formula & case & theory & theoretical band gap [eV] \\
\hline
hexagonal perovskite BaNiO3 & (11-20) face, 5.6 Å film & HSE06 & 3.29 \\